Computed values

Within MS-B86bl, a neutral Te-on-Se antisite (site 1 of 2) in Zn6S2Se3Te [P-4m2] (24-atom cell, from the pure elements) (remark: doubtful: it includes the strain energy of another functional's geometry) is found to have a formation enthalpy of 0.59 eV.

A neutral N vacancy defect (Vac_N) (site 2 of 2) in monoclinic Zr4N3 [C2/m] (42-atom cell, Zr-rich) was studied in HSE06 (remark: doubtful: it includes the strain energy of another functional's geometry), where its formation enthalpy equals -0.01 eV.

Within SevenNet-0 (machine-learned potential), a neutral N vacancy defect (Vac_N) (site 1 of 5) in rhombohedral In4GaN5 [R3m] (30-atom cell, from the pure elements) is found to have a formation enthalpy of 1.06 eV.

Neutral B at an interstitial site (B_i) in tetragonal LaMnSiN [P4/nmm] (32-atom cell, from the pure elements) was studied in SevenNet-l3i5 (machine-learned potential), where its formation enthalpy equals 0.23 eV.

Within PET-MAD-S 1.6 (machine-learned potential), a neutral P vacancy (next to 6 Hf and 3 Rh) in HfRhP [P31m] (27-atom cell, from the pure elements) is found to have a formation enthalpy of 4.05 eV.

A neutral Sn vacancy in Pd3Sn [I4/mmm] (32-atom cell, Pd-rich) was studied in OFR2 (remark: doubtful: it includes the strain energy of another functional's geometry), where its formation enthalpy equals 1.29 eV.

Within r2SCAN+SOC, a neutral Ga-on-Zn antisite (4-fold site) in Sr2Pt4Zn3Ga [P-4m2] (30-atom cell, from the pure elements) (remark: doubtful: it includes the strain energy of another functional's geometry) is found to have a formation enthalpy of -0.35 eV.

Within r2SCAN, a neutral Ti vacancy defect (Vac_Ti) in tetragonal Ti2FeIr [P4/mmm] (32-atom cell, from the pure elements) (remark: doubtful) is found to have a formation enthalpy of 3.17 eV.